{"formula": "Na", "sg": "Fm-3m", "measured": "Na (phase not stated): band gap 0 eV (a metal, no gap)", "xc": "r2SCAN+rVV10", "calculated bandgap energy [eV]": 0.00}